Calculations on rhombohedral aluminium carbide (+3.6% biaxial strain in the (11-20) plane) with SevenNet-l3i5 (machine-learned potential) yield a lowest optical-branch frequency at the BZ center (negative for an imaginary mode) of 167.3 cm^-1.

Calculations on hexagonal ordered InGa0.5Al0.5O3 (P-6m2) (+4.5% shear strain between [0001] and [11-20]) with r2SCAN yield a theoretical E_g (direct) of 2.452 eV.

With optB88-vdW, we obtain for orthorhombic ordered Mo0.75W0.25S2 (Imm2) (remark: doubtful: it includes the strain energy of another functional's geometry) an enthalpy of formation of -1.03 eV per atom.

With PBEsol, we obtain for tetragonal La3Zr3In2C2 (P-4m2) a volume per atom of 22.5 A^3/atom.

With GFN1-xTB (tight binding), we obtain for rhombohedral ordered Ga0.2Al0.8As0.8Sb0.2 (R3m) (-1.6% biaxial strain in the (0001) plane) a volume per atom of 22.4 A^3/atom.

Calculations on cubic Ta3SiGe4 (P-43m) with PET-OMat-S (machine-learned potential) yield a volume per atom of 24.6 A^3/atom.

With optB88-vdW, we obtain for rhombohedral ScGaSe2Te (R3m) (remark: without LO-TO splitting) a highest phonon wavenumber at q = 0 (without LO–TO splitting) of 258 cm^-1.

Calculations on orthorhombic ZnPtO3 (Cmcm) (at 6 GPa) with r2SCAN yield a volume per atom of 10.0 A^3/atom.

With LDA, we obtain for monoclinic K2S2O4ClF (Pm) (-1% uniaxial strain along [100]) (remark: doubtful: it relaxed to a cell whose proportions differ from the given one's by over 8%) a hole effective mass (harmonic mean over directions) of 0.470 m_e, an energy difference ΔE with respect to the unstrained lattice of 0.336 meV/atom and a uniaxial stress (+ tensile, − compressive) of -0.635 GPa.

Calculations on rhombohedral ordered ZnS0.5Se0.5 (R3m) with SevenNet-0 (machine-learned potential) yield a polycrystalline shear modulus in the Voigt-Reuss-Hill approximation of 25.88 GPa, a Young's modulus E in the Hill approximation of 68.46 GPa, a c11 of 104.5 GPa, a c12 of 46.59 GPa, a c13 of 40.99 GPa and a c33 of 114.1 GPa.

With PBE, we obtain for orthorhombic AsTaTe4 (Cmmm) an a of 9.641 Å, a lattice constant b of 9.784 Å, a unit-cell edge length c of 3.975 Å, a density of 6.787 g cm⁻³, an average nearest-neighbor distance ⟨d_NN⟩ of 2.789 Å and a shortest As–neighbor distance in the first coordination shell of 2.850 Å.

With PET-MAD-S 1.6 (machine-learned potential), we obtain for trigonal ordered Ga2.5Al0.5N2P (P3m1) a polycrystalline shear modulus in the Voigt-Reuss-Hill approximation of 70.87 GPa, a Young's modulus E in the Hill approximation of 181.8 GPa, a c11 of 221.1 GPa, a c12 of 87.92 GPa, a c13 of 88.33 GPa and a c33 of 290.2 GPa.

With PBE, we obtain for trigonal B2CSe (P3m1) (remark: doubtful: it includes the strain energy of another functional's geometry) an enthalpy of formation of 0.27 eV per atom.

Calculations on rhombohedral Li2Si (R-3m) (-2% uniaxial strain along [0001]) with MACE-MPA-0 (machine-learned potential) yield an energy difference ΔE with respect to the unstrained lattice of 2.265 meV/atom and a uniaxial stress (+ tensile, − compressive) of -2.154 GPa.

Calculations on Mn3Co6Ga2Si (P-3m1) with PBE yield a theoretical bandgap of 0.00 eV.

Calculations on tetragonal ordered Ba0.5Ca0.5TiO3 (P4mm) with MACE-MPA-0+D3(BJ) (machine-learned potential) (remark: without LO-TO splitting) yield a highest phonon wavenumber at q = 0 (without LO–TO splitting) of 762 cm^-1.